Calculated properties

[LAK] Ga4Al3Sb2As5 (Imm2) (remark: doubtful: it includes the strain energy of another functional's geometry): heat of formation = -0.42 eV per atom
[DFT (LDA)] CaPbTi2O6 (P4mm) (remark: doubtful: it includes the strain energy of another functional's geometry): heat of formation = -3.06 eV per atom
[DFT-PBEsol] Sn5Pb4Si (Cm): heat of formation = 0.21 eV per atom
[PET-OMAD-S (machine-learned potential)] ordered Mg0.25Hg0.75S (R3m): heat of formation = -0.49 eV per atom
[DFT-r2SCAN] ordered Ba0.25Ca0.75O (Cmmm): heat of formation = -3.03 eV per atom
[MACE-MPA-0 (machine-learned potential)] V2MoTiN4 (P-6m2): heat of formation = -0.97 eV per atom
[RPA@PBEsol] WVSSe3 (P3m1) (remark: doubtful: it includes the strain energy of another functional's geometry): heat of formation = -0.64 eV per atom
[DFT-r2SCAN] WMoCo (P3m1): heat of formation = 0.39 eV per atom